Simulation summary

clean surface of InGaZnO4 in the amorphous phase, surface O atom (bonded to 3 Zn, and to Si of the adsorbate; 1.6 Å below the adsorbate-free surface's top heavy atom) beside intact adsorbed SiHCl3, areal coverage of 0.86 per square nanometer | r2SCAN+rVV10 (remark: one small patch, and a learned potential made the glass; partly dissociated, with a bond stretched by over 18%; at best metastable, as a reacted form is lower) | d_min(O–Zn) 2.04 Å | maximum O–Zn bond length 2.23 Å | surface–adsorbate O–Si bond length 1.65 Å
amorphous SiO2 surface with OH at an areal density of 4.1 nm⁻², surface O atom (bonded to Si, and to Ta of the adsorbate; 0.4 Å below the adsorbate-free surface's top heavy atom) beside reacted Ta(NMe2)5 (turned into C10H31N5Ta (with H from the slab, on O)), areal coverage of 0.69 per square nanometer | r2SCAN ΔSCF on r2SCAN+rVV10 geometries (remark: its lab check passed, but had no case like this; one small patch, and a learned potential made the glass; the surface is metastable, as it has a lower form; other products may be lower) | O 1s binding energy (referenced to the vacuum level of the adsorbate-free surface, calibrated to one measured line) 536.11 eV | ΔBE(O 1s) vs. the substrate peak -2.09 eV | O 1s initial-state shift vs. the substrate line -1.31 eV | screening component of the substrate-referenced oxygen 1s binding-energy shift -0.78 eV